Calculated properties

compound & system & theory & remark & result \\
\hline
gas-phase reaction [Li(OH)]2 → 2 Li(OH) & - & a collision-limit estimate on r2SCAN-D4//PBE0-D3(BJ) & not checked against measurements & maximum possible log10 k∞ at 200 °C, k∞ in s⁻¹ -11.1; maximum possible log10 k∞ at 300 °C, k∞ in s⁻¹ -6.2; maximum possible log10 k∞ at 400 °C, k∞ in s⁻¹ -2.8 \\
a free-standing (011) film of 8 cation layers cut from polar orthorhombic (Pca21) HfO2 & polar axis c, with 4 H2O taken up on each face and 1 × (H⁺ taken off on the positive face and H⁺ added on the negative face) per 37 Å² cell & r2SCAN+rVV10 & not checked against measurements & ECN of cation layer 7 from the P+ surface 6.8; ECN of cation layer 8 from the P+ surface 6.6 \\
orthorhombic Pca2_1 Hf$_{0.5}$Zr$_{0.5}$O$_{2}$ with La and Y on 3.12% and 3.12% of the cation sites and compensating V_O on 1.56% of the O sites & cell relaxed to zero stress, single Hf$_{15}$Zr$_{15}$LaYO$_{63}$ SQS, all units switched together via the tetragonal structure & LDA & not checked against measurements & activation barrier for ferroelectric switching 48.5 meV per formula unit; energy difference between the reversed and initial states at fixed dopant positions 28.5 meV per formula unit; P$_{s}$ = ΔP/2 along the c axis 50.3 μC/cm2 \\
the gas-phase dissociative ionization e⁻ + GaCl(OiPr) → Ga(OiPr)⁺ + Cl + 2 e⁻ & - & r2SCAN-D4//ωB97X-D3(BJ) & not checked against measurements & thermodynamic threshold energy at 0 K 11.01 eV \\
In-Ga-Zn oxide (amorphous, 2:1:2 metal atomic ratio) & O atom (bonded to 1 In, 1 Ga and 2 Zn; 3.54 Å from the defect) at interstitial H (charge -1; as H on metal; nearest metals Zn at 1.8 Å, In at 1.9 Å, Zn at 2.4 Å, In at 3.3 Å and Zn at 3.4 Å) & LAK on r2SCAN geometries & such values missed their lab check; a learned potential made the glass; usually not the lowest form at this charge & nuclear quadrupole coupling constant C_Q of ¹⁷O -2.01 MHz \\
In-Ga-Zn oxide (amorphous, 1:1:4 metal atomic ratio) & Ga atom (bonded to 4 O at 1.81 to 1.91 Å), melt-quench model no. 2, without defects & r2SCAN with semicore states & such values missed their lab check; a learned potential made the glass & ⁷¹Ga quadrupolar coupling constant C_Q 13.3 MHz \\
the gas-phase abstraction SiH4 + OH → SiH3 + H2O & - & PBE0-D3(BJ)//ωB97X-D3(BJ) & - & ΔH$_{rxn}$ at 298 K -111.9 kJ/mol \\
otherwise Cl-covered Si(001) with a (2×1) reconstruction & reaction GeH4(g) → GeH3* + H* (dissociative adsorption) at the two atoms of one dimer (bare Si and bare Si), 2.36 nm² slab cell & HSE06-D3(BJ)//r2SCAN+rVV10 with a CCSD(T) cluster correction & r2SCAN+rVV10 missed its lab check on barriers & activation barrier from the adsorbed state 0.39 eV; relative energy of the transition state (zero = separated reactants) -0.17 eV; reverse barrier 2.40 eV \\